{"compound": "tetragonal P42/nmc HfO₂ with Mg and W substituting 6.25% and 6.25% of the cations, respectively", "system": "0 GPa, Hf₂₈Mg₂W₂O₆₄ quasirandom supercell, single configuration", "method": "DFT (PBEsol)", "remark": "the same calculation in r2SCAN+rVV10 missed its lab check; the tetragonal cell is distorted, and is tetragonal only on average; linear only in small fields", "direction-averaged clamped-strain static permittivity": 41.9, "minimum principal value of the static relative permittivity tensor at fixed strain": 20.0, "second-largest principal static permittivity at constant strain": 48.2, "highest principal component of the static clamped-strain permittivity": 57.6}
{"compound": "Hf₀.₂₅Zr₀.₇₅O₂:Al (6.25 cat%) in the monoclinic P21/c phase with compensating V_O on 1.56% of sites", "system": "0 GPa, Zr₂₃Hf₇Al₂O₆₃ quasirandom supercell, single configuration", "method": "HSE06 hybrid DFT", "direction-averaged clamped-strain static permittivity": 18.2, "minimum principal value of the static relative permittivity tensor at fixed strain": 15.6, "second-largest principal static permittivity at constant strain": 18.6, "highest principal component of the static clamped-strain permittivity": 20.3}
{"compound": "perovskite SrZrO3 with 2 Ga for Zr and 1 O vacancy in 8 formula units", "system": "lowest arrangement found, stress-free, space group Amm2, pseudocubic axes a ≤ b ≤ c, single domain at 0 K and fixed strain", "method": "DFT-LDA", "remark": "the same calculation in r2SCAN+rVV10 missed its lab check; the cell is polar, so this may be a frozen ferroelectric's response; its symmetry isn't settled", "mean zero-frequency dielectric permittivity ε(0)": 34.6, "a-axis static dielectric constant": 35.4, "static permittivity εb": 35.4, "static dielectric tensor component εcc": 32.9}
{"compound": "polar o-HfO₂ co-doped with cation-site Y (3.12%) and anion-site H (1.56%)", "system": "0 GPa, Hf₃₁YO₆₃H quasirandom supercell, single configuration", "method": "DFT (PBEsol)", "direction-averaged clamped-strain static permittivity": 22.2, "ε11^S (static, a = long axis)": 19.7, "clamped static relative permittivity along b": 24.3, "static dielectric constant along the polar c axis at fixed strain": 22.5}
{"compound": "HfO₂:Lu (6.25 cat%) in the monoclinic P21/c phase with compensating V_O on 1.56% of sites", "system": "Hf₃₀Lu₂O₆₃ SQS supercell, one configuration, matched to the polar phase's (001) plane at +2% biaxial strain, own lowest-energy orientation", "method": "DFT (PBEsol)", "remark": "not checked against measurements", "direction-averaged clamped-strain static permittivity": 17.9, "static permittivity normal to the film at fixed strain, with its long axis in the film's plane and its twofold axis in the film's plane": 20.3, "⟨ε∞⟩": 4.87, "minimum principal value of the static relative permittivity tensor at fixed strain": 15.2, "second-largest principal static permittivity at constant strain": 18.1, "highest principal component of the static clamped-strain permittivity": 20.3}
{"compound": "anatase TiO2 with 1 Nd for Ti and 1 interstitial H in 16 formula units", "system": "lowest arrangement found, stress-free, space group Pm, the ideal anatase cell's axes a ≤ b, single domain at 0 K and fixed strain", "method": "r2SCAN+rVV10 with PBEsol's Born charges and ε∞", "remark": "this method missed its lab check", "mean zero-frequency dielectric permittivity ε(0)": 40.8, "a-axis static dielectric constant": 45.0, "static permittivity εb": 51.6, "static dielectric tensor component εcc": 25.7}
{"compound": "perovskite modification of LaLuO₃", "system": "film with +2% biaxial strain in the (111) plane, P21/c symmetry, pseudocubic frame with a ≤ b ≤ c, single-domain state at constant strain and 0 K", "method": "DFT (PBEsol)", "remark": "not checked against measurements", "mean zero-frequency dielectric permittivity ε(0)": 31.9, "out-of-plane static dielectric constant": 33.2, "a-axis static dielectric constant": 29.3, "static permittivity εb": 29.3, "static dielectric tensor component εcc": 37.3}
{"compound": "tetragonal P42/nmc ZrO₂ with Ge and Sn substituting 3.12% and 3.12% of the cations, respectively", "system": "0 GPa, Zr₃₀GeSnO₆₄ quasirandom supercell, single configuration", "method": "HSE06 hybrid DFT", "remark": "the same calculation in r2SCAN+rVV10 missed its lab check", "direction-averaged clamped-strain static permittivity": 48.6, "minimum principal value of the static relative permittivity tensor at fixed strain": 18.6, "second-largest principal static permittivity at constant strain": 61.2, "highest principal component of the static clamped-strain permittivity": 66.1}
{"compound": "tetragonal P42/nmc HfO₂ with Sc and V substituting 6.25% and 6.25% of the cations, respectively", "system": "0 GPa, Hf₂₈Sc₂V₂O₆₄ quasirandom supercell, single configuration", "method": "HSE06 hybrid DFT", "remark": "the same calculation in r2SCAN+rVV10 missed its lab check; the tetragonal cell is distorted, and is tetragonal only on average; the cell is held, and may deform if free", "direction-averaged clamped-strain static permittivity": 54.5, "minimum principal value of the static relative permittivity tensor at fixed strain": 21.7, "second-largest principal static permittivity at constant strain": 41.4, "highest principal component of the static clamped-strain permittivity": 100.3}
{"compound": "Hf₀.₅Zr₀.₅O₂:Tm (6.25 cat%) in the monoclinic P21/c phase with compensating V_O on 1.56% of sites", "system": "0 GPa, Hf₁₅Zr₁₅Tm₂O₆₃ quasirandom supercell, single configuration", "method": "r2SCAN meta-GGA", "direction-averaged clamped-strain static permittivity": 18.4, "minimum principal value of the static relative permittivity tensor at fixed strain": 15.7, "second-largest principal static permittivity at constant strain": 19.0, "highest principal component of the static clamped-strain permittivity": 20.6}
{"compound": "SrZrO₃ (perovskite, 8 f.u.) with Ta-for-Zr substitution (×2) and Sr vacancy (×1)", "system": "most favorable arrangement found, cell and ions relaxed, space group P1, pseudo-cubic axes with a ≤ b ≤ c, monodomain fixed-strain response at 0 K", "method": "DFT-LDA", "remark": "the same calculation in r2SCAN+rVV10 missed its lab check; the cell is polar, so this may be a frozen ferroelectric's response", "mean zero-frequency dielectric permittivity ε(0)": 38.8, "a-axis static dielectric constant": 40.2, "static permittivity εb": 39.6, "static dielectric tensor component εcc": 36.5}
{"compound": "P42/nmc-phase ZrO₂ whose cation sites are 6.25% Nd and whose O sites are 1.56% vacant, the vacancies compensating the dopant", "system": "Zr₃₀Nd₂O₆₃ SQS supercell, one configuration, matched to the polar phase's (001) plane at 0% biaxial strain, own lowest-energy orientation", "method": "DFT (PBEsol)", "remark": "the same calculation in r2SCAN+rVV10 missed its lab check", "direction-averaged clamped-strain static permittivity": 45.6, "static κ normal to the film at fixed strain, in-plane fourfold axis": 54.7, "minimum principal value of the static relative permittivity tensor at fixed strain": 22.3, "second-largest principal static permittivity at constant strain": 50.1, "highest principal component of the static clamped-strain permittivity": 64.5}
{"compound": "BaTiO₃ (perovskite, 8 f.u. cell, 4 La in place of Ba, 4 Ga in place of Ti)", "system": "one quasi-random supercell, σ = 0, SG Cc, pseudocubic setting a ≤ b ≤ c, one domain, 0 K, clamped (constant strain)", "method": "DFT (PBEsol)", "remark": "the same calculation in r2SCAN+rVV10 missed its lab check; the cell is polar, so this may be a frozen ferroelectric's response", "mean zero-frequency dielectric permittivity ε(0)": 76.5, "a-axis static dielectric constant": 84.0, "static permittivity εb": 84.0, "static dielectric tensor component εcc": 61.5}
{"compound": "polar o-Hf₀.₅Zr₀.₅O₂ co-doped with cation-site Y (12.5%) and anion-site F (6.25%)", "system": "0 GPa, Hf₁₄Zr₁₄Y₄O₆₀F₄ quasirandom supercell, single configuration", "method": "HSE06 hybrid DFT", "direction-averaged clamped-strain static permittivity": 21.8, "ε11^S (static, a = long axis)": 18.9, "clamped static relative permittivity along b": 22.6, "static dielectric constant along the polar c axis at fixed strain": 23.9}
{"compound": "rutile TiO₂ with 1 Ti replaced by In and 1 by V in a supercell of 16 formula units", "system": "clamped single-domain crystal at 0 K, lowest-energy atomic arrangement found, optimized at zero stress, space group Cm, referred to ideal rutile axes a ≤ b", "method": "DFT-LDA", "remark": "the same calculation in r2SCAN+rVV10 missed its lab check; the cell is polar, so this may be a frozen ferroelectric's response; undoped rutile TiO2 comes out much too soft", "mean zero-frequency dielectric permittivity ε(0)": 154, "a-axis static dielectric constant": 129, "static permittivity εb": 129, "static dielectric tensor component εcc": 205}
{"compound": "tetragonal P42/nmc Hf₀.₅Zr₀.₅O₂ with Ba and Nb substituting 6.25% and 12.5% of the cations, respectively", "system": "0 GPa, Hf₁₃Zr₁₃Nb₄Ba₂O₆₄ quasirandom supercell, single configuration", "method": "HSE06 hybrid DFT", "remark": "the same calculation in r2SCAN+rVV10 missed its lab check; the tetragonal cell is distorted, and is tetragonal only on average; the cell is held, and may deform if free", "direction-averaged clamped-strain static permittivity": 27.5, "minimum principal value of the static relative permittivity tensor at fixed strain": 17.8, "second-largest principal static permittivity at constant strain": 25.1, "highest principal component of the static clamped-strain permittivity": 39.6}